formula & space group & system & theory & remark & result \\
\hline
AlBN2 & Pmc21 & at 6 GPa & r2SCAN & without LO-TO splitting & highest zone-center phonon frequency 1035 cm-1 \\
Ca4AsSe2Cl & I4/mmm & - & WC & doubtful: it includes the strain energy of another functional's geometry & formation energy -1.9 eV/atom \\
AsS2 & C2/m & - & r2SCAN+D3(BJ) & without LO-TO splitting & highest zone-center phonon frequency 489 cm-1 \\
Cd3Mg2S4Se & Imm2 & - & BLYP & - & volume 27 Å³/atom \\